First-principles data

- Ga4Al3NSb6 (space group R3m): HSE atomic volume 26.4 Å^3/atom
- BeZn2S3 (space group Imm2), at 3 GPa: GGA-PBEsol lowest ω_opt(Γ) (< 0 if imaginary) 89.41 cm-1, mean clamped-ion dielectric constant 5.880, long-wavelength index of refraction (isotropic average) 2.425
- VPdGa2 (space group No. 123): GGA-PBEsol formation energy -0.39 eV atom⁻¹
- W2N (space group No. 194): WC calculated band-gap energy 0.00 eV
- MgAu3In2 (space group No. 164): GGA-PBEsol (remark: doubtful: it relaxed to a cell whose proportions differ from the given one's by over 8%) atomic volume 18.9 Å^3/atom
- MgCd3HgS5 (space group No. 160): r²SCAN atomic volume 25.0 Å^3/atom
- NaLaTi2O6 (space group No. 146): r²SCAN lowest ω_opt(Γ) (< 0 if imaginary) 42.00 cm-1, mean clamped-ion dielectric constant 5.679, long-wavelength index of refraction (isotropic average) 2.383, extraordinary minus ordinary refractive index -0.055
- ZnAl2SiN4 (space group No. 121): BEEF-vdW atomic volume 10.6 Å^3/atom
- Rh4AlGaSi4 (space group C2/m): GGA-PBEsol calculated band-gap energy 0.00 eV
- CsNaAg2Se2 (space group P-3m1): GGA-PBEsol C44 15.23 GPa, Poisson's ratio (Voigt–Reuss–Hill average) 0.298, polycrystalline P-wave velocity 3.122 km s⁻¹, transverse sound velocity vt of the polycrystalline aggregate 1.674 km s⁻¹, Debye temperature from elastic wave velocities 188.0 K
- HfTaAg (space group P4/nmm): GGA-PBEsol C33 205.6 GPa, C44 81.83 GPa, Poisson's ratio (Voigt–Reuss–Hill average) 0.319, polycrystalline P-wave velocity 4.075 km s⁻¹, transverse sound velocity vt of the polycrystalline aggregate 2.103 km s⁻¹, Debye temperature from elastic wave velocities 265.7 K
- HfTaIn4 (space group P4/mmm), -2% biaxial strain in the (001) plane: HSE (remark: without LO-TO splitting) highest optical phonon frequency at Γ 168 cm-1